Computed values

crystal; space group; system; functional; remark; result
Mo(HI)NI adsorbed on the Mo/N-terminated (001) surface of β-Mo2N; -; -; rev-vdW-DF2; some starts fell apart, so it may be short-lived; "d_min(Mo–N), adsorbate Mo to surface N 2.15 angstrom; shortest Mo-Mo bond length at the adsorbate/surface interface 2.29 angstrom; d_min(I–Mo), adsorbate I to surface Mo 2.89 angstrom; d_min(N–Mo), adsorbate N to surface Mo 2.00 angstrom; max. Mo-I bond length (adsorbate) 2.91 angstrom; I-H bond length of the adsorbed species 1.67 angstrom"
Hf/Ag(111) (single adatom); -; -; r2SCAN+rVV10; "this method missed its lab check on barriers; functionals disagree on its spin"; adatom migration barrier for hopping in the most favourable direction 0.011 eV
4H-silicon carbide; -; defect pair of N substituting for C and Be substituting for Si, 4H polytype, charge -1, on the Si site with 4 C at 1.89 to 1.90 Å and the C site with 4 Si at 1.88 to 1.90 Å, atom: Si with 1 N at 1.82 Å and 3 C at 1.88 to 1.89 Å, 1.8 Å from the defect; PBEsol ΔSCF on r2SCAN geometries; "such values missed their lab check; the frozen core may make Si's shifts 10 to 20% too large"; "ΔE_B(Si 2p) relative to the same site in the perfect lattice 0.17 eV; Si 2p BE shift referenced to the mean over Si sites in the pristine host 0.15 eV"
a-Ga-Zn-O (cation ratio Ga:Zn = 2:1); -; Zn atom (bonded to 4 O at 1.90 to 2.09 Å), undefected host, quenched structure no. 4; HSE06 on r2SCAN geometries; "such values missed their lab check; a learned potential made the glass"; C_Q (e²qQ/h) of ⁶⁷Zn -21.6 MHz
a-In-Ga-O (cation ratio In:Ga = 1:1); -; O atom (neighbours Ga at 1.82 Å (which has 4 O), Ga at 1.86 Å (4 O), In at 2.15 Å (6 O)), defect-free, melt-quenched sample 5, broadened by 1 eV, energy scale aligned to the experimental peak of ZnO; r2SCAN with half a core hole; "such values missed their lab check; a learned potential made the glass"; "O K-edge absorption onset at a cross section of 0.25 Mb 532.50 eV; O K-edge XAS centroid (528–548 eV) 539.26 eV; position of the 1st of 2 absorption peaks at the O K edge 536.4 eV; hν at the 2nd of 2 O K-edge absorption maxima 540.2 eV"
thermal ALD of tungsten on W(110) with W(CH3)6 as the precursor, followed by O3 and then H2; -; doses: 10 Pa for 2 s then 100 Pa for 10 s then 100 Pa for 10 s, with 5 s purges; a mean-field microkinetic model on rev-vdW-DF2 (worse than guessing on published processes); "this model missed its lab check; the model has no sink for the precursor's carbon, so any that stays limits growth; saturation is unsure, as dense layers rebuild the surface; rests on which adsorbates are assumed to crowd each other; the precursor may go on decomposing, so the real window may end far lower; the film may be impure"; T_low of the atomic layer deposition window, scanned from 50 to 400 °C 175 °C
Ge-Ge scission by NH2O⁻(aq) (Ge model cluster: GeH(GeH3)(OH)-GeH3); -; 3 extra explicit H2O, [etchant] = 1 M, associative pathway; r2SCAN-D4/SMD//B3LYP-D4; "this method missed its lab check; the vibrations don't confirm a saddle"; ΔG_TS2 (Ge-Ge breaking, T = 25 °C, relative to the free reactants) 68.4 kJ/mol
near-interface Si vacancy, HfO2/SiO2 on (001) Si0.75Ge0.25 strained to the Si lattice; -; 1.6 Å deep in Si0.75Ge0.25 at the lower interface 4, Si0.75Ge0.25(001)/SiO2, 4 Si neighbours; HSE; "one site in one model; one charge is only metastable; the defect moves or rebonds away from this site; includes a wider rearrangement of the stack; this method missed its lab check"; "optical (vertical) defect level for charge +2 → +1, referenced to the valence band edge of Si0.75Ge0.25 0.04 eV; relaxation energy after the vertical transition from charge +2 to +1 0.25 eV; mass-weighted distortion ΔQ (+2/+1) 2.7 amu^½ Å"
wurtzite AlN; P63mc; Mg on Al's site next to S on N's site, charge +1, spin 1/2, about Cs symmetry, nucleus: S with 3 Al at 2.19 to 2.22 Å and 1 Mg at 2.35 Å, part of the defect, 3.16 Å from the atom with the most spin; r2SCAN on HSE06 geometries; the isotropic part lacks core polarization; "isotropic ³³S hyperfine constant 9.10 MHz; dipolar part T of the ³³S hyperfine tensor (A∥ = A_iso + 2T) 6.04 MHz"
otherwise clean GaP(001) 2×4 surface with mixed dimers; -; "reaction AsH2C(CH3)3(g) + CH3* → AsHC(CH3)3* + CH4(g) (exchange with a surface group; the molecule's H atom bonds to the surface group's C atom, and the rest of the molecule stays on the surface) at a surface Ga atom, H adsorbed on a neighboring P atom, simulation cell of 2.36 nm²"; r2SCAN+rVV10; -; "zero-point energy correction to the activation barrier from the adsorbed state -0.09 eV; zero-point vibrational energy (ZPVE) correction to the transition state energy with respect to the isolated reactants -0.08 eV; ZPE correction to E_ads (before reaction) 0.01 eV; ΔZPE (separated reactants → separated products) 0.03 eV"
gas-phase reaction of CrO2Cl2 with (CH3)2NNH2 giving CrO2(CH3N(CH3)NH)Cl and HCl; -; -; PBE0-D3(BJ)//ωB97X-D3(BJ); the same calculation in ωB97M-V missed its lab check on transition metals' reaction enthalpies; enthalpy of reaction at 298 K -37.8 kJ/mol
amorphous Si3N4 with 4.3 F and 4.3 NH per nm²; -; "etch step (*N)2SiF2 + Cl(g) → (*N)SiClF2 + *N• (Cl• breaking the Si-N back bond, from the Si side; once the site has reacted with 1 HF), initial Si site coordination: 2 F at 1.58/1.58 Å + 2 N at 1.73/1.74 Å, A_cell = 1.16 nm²"; r2SCAN+rVV10; "this method missed its lab check on barriers; a barrierless path may exist; a higher saddle may lie on the way; a lower path may exist; any barrier to the etchant's arrival is left out; its edge-sharing tetrahedra may be unusually reactive; one patch of a glass that a learned potential made; one site of one small amorphous model; semilocal DFT tends to lower or remove radicals' barriers; the saddle covers only a later part of the step; the surface is metastable, as it has a lower form; without the halogen atom's spin-orbit coupling"; transition state energy with respect to the separated reactants -0.11 eV
antipolar o-HfO2 (Pbca) with 6.25% Y cation substitution compensated by 1.56% vacancies on the O sublattice; -; lattice-matched to the polar phase's (111) plane under +1% biaxial strain, own minimum-energy orientation, cation disorder from a single Hf30Y2O63 SQS; DFT-LDA; not checked against measurements; total energy relative to the ferroelectric orthorhombic (Pca2_1) film -8.8 meV per formula unit
monoclinic ZrO2(-111) hydroxylated to 4.5 bridged OH groups/nm²; -; Si atom (bonded to 4 O, and to O of the surface) of intact adsorbed Si(OEt)4, surface coverage 0.75 nm⁻²; r2SCAN ΔSCF on r2SCAN+rVV10 geometries; "not checked against measurements; a bond of the surface opens"; "core-level Si 2p3/2 binding-energy shift (relative to Si bonded to 4 O in gaseous Si(OEt)4) 0.15 eV; initial-state part of the Si 2p3/2 shift (relative to Si bonded to 4 O in gaseous Si(OEt)4) 1.58 eV; final-state (screening) part of the Si 2p3/2 shift (relative to Si bonded to 4 O in gaseous Si(OEt)4) -1.43 eV"
bixbyite scandia; -; Pt interstitial defect; G₀W₀@r2SCAN + r2SCAN relaxation energies; "a lower state may be missing; spin-orbit coupling matters here, and is left out; less sure for a partly filled d or f shell; an unsure finite-size correction; a charge may not be stable; the host's gap may be too narrow; not converged with the cell's size; not checked against measurements"; "ε(4+/3+) − E_v 1.76 eV; ε(3+/2+) − E_v 1.75 eV"
water molecule added to amorphous indium–zinc oxide (In:Zn = 1:3), either intact or as two hydroxyl groups; -; -; HISS; "a learned potential made the glass; not checked against measurements, and a related check on crystals missed; the sites that gave a value needn't be typical"; standard deviation over sites beside voids of the energy as two hydroxyls minus that as the intact molecule 0.18 eV